## NiRhSn₄ (101) (space group P4/mmm, no. 123), NM calculation
r2SCAN meta-GGA results
work function φ: 4.37 eV

## AlB₂Fe₂ MAB phase (111)
r2SCAN meta-GGA results
work function φ: 4.87 eV

## β-Nb2N (space group P-31m), (10-11) surface
r2SCAN meta-GGA results
work function φ: 3.38 eV

## Bi₃In₂K (101) (space group P4̄2₁m, no. 113)
r²SCAN+rVV10 results
work function φ: 3.97 eV

## Au₃RhZr₂ (110) (space group P4mm, no. 99)
r2SCAN meta-GGA results
work function φ: 4.40 eV

## Hf₂N₃Zr₂ (001) (space group C2/m, no. 12)
DFT (PBEsol) results
work function φ: 3.61 eV

## Ca3AuN (space group Pnma), (100) surface
r2SCAN meta-GGA results
work function φ: 2.68 eV

## SiW₂ (332) (space group I4/mcm, no. 140)
r2SCAN meta-GGA results
work function φ: 4.54 eV

## 1T-SiTe₂ (101̄1) (space group P3̄m1, no. 164)
r²SCAN+D4 results
work function φ: 5.29 eV

## In₂N₃Ti₅ (011̄5) (space group R3̄m, no. 166)
DFT (PBEsol) results
work function φ: 3.86 eV

## Pd7B3 (space group P63mc), (10-10) surface
DFT (PBEsol) results
work function φ: 4.81 eV

## NiPt₄ (100) (space group I4/m, no. 87)
r2SCAN meta-GGA results
work function φ: 5.17 eV

## Hf2Ti3Si4 (space group P21/c), (11-3) surface
r2SCAN meta-GGA results
work function φ: 3.89 eV

## C₂Nb₂V (131) (space group C2/c, no. 15)
r2SCAN meta-GGA results
work function φ: 3.92 eV

## Hf₃NTi (201̄) (space group C2/m, no. 12)
r2SCAN meta-GGA results
work function φ: 3.14 eV

## LaPdSb₂ (101) (space group P4/nmm, no. 129)
r²SCAN+rVV10 results
work function φ: 4.48 eV

## Ir₂Te₂Y₅ (100) (space group Cmce, no. 64)
r²SCAN+rVV10 results
work function φ: 3.89 eV

## N₃Sc₂Ti (110) (space group I4/mmm, no. 139)
r²SCAN+rVV10 results
work function φ: 2.46 eV

## As₂Ba₂MnO₂Zn₂ (118) (space group I4/mmm, no. 139)
r2SCAN meta-GGA results
work function φ: 2.81 eV

## Bi₂Lu₆W (101̄0) (space group P6̄2m, no. 189)
r2SCAN meta-GGA results
work function φ: 3.09 eV

## GaHfRh₂ (101) (space group I4/mmm, no. 139)
r2SCAN meta-GGA results
work function φ: 4.58 eV

## La2GdO3 (space group P-3m1), (10-11) surface
r2SCAN meta-GGA results
work function φ: 2.63 eV

## GaN₃Zr₆ (100) (space group P2₁/m, no. 11)
DFT-LDA results
work function φ: 4.04 eV

## CoSn-type PtTl (101̄2)
r2SCAN meta-GGA results
work function φ: 4.22 eV